gaseous OsO2F, name: fluorodioxoosmium by ωB97M-V//ωB97X-D3(BJ) => Os 5d share of the extra electron's orbital in the relaxed anion 76 %, O 2p share of the extra electron's orbital in the relaxed anion 15 %, F 2p share of the extra electron's orbital in the relaxed anion 8 %, root-mean-square radius of the extra electron's orbital in the relaxed anion 1.3 Å
gaseous OsI4, name: osmium tetraiodide by ωB97M-V//ωB97X-D3(BJ) => Os 5d share of the extra electron's orbital in the relaxed anion 80 %, I 5p share of the extra electron's orbital in the relaxed anion 10 %, Os 6s share of the extra electron's orbital in the relaxed anion 10 %, root-mean-square radius of the extra electron's orbital in the relaxed anion 1.5 Å
gaseous OsS, name: osmium monosulfide by ωB97M-V//ωB97X-D3(BJ) => Os 5d share of the extra electron's orbital in the relaxed anion 100 %, root-mean-square radius of the extra electron's orbital in the relaxed anion 1.2 Å
gaseous OsF3, name: osmium trifluoride by ωB97M-V//ωB97X-D3(BJ) => Os 5d share of the extra electron's orbital in the relaxed anion 44 %, Os 6s share of the extra electron's orbital in the relaxed anion 24 %, F 2p share of the extra electron's orbital in the relaxed anion 22 %, share of the extra electron's orbital in the relaxed anion that lies outside the free atoms' occupied shells 8 %, root-mean-square radius of the extra electron's orbital in the relaxed anion 1.6 Å
gaseous OsO2, name: osmium dioxide by ωB97M-V//ωB97X-D3(BJ) => Os 5d share of the extra electron's orbital in the relaxed anion 93 %, O 2p share of the extra electron's orbital in the relaxed anion 6 %, root-mean-square radius of the extra electron's orbital in the relaxed anion 1.2 Å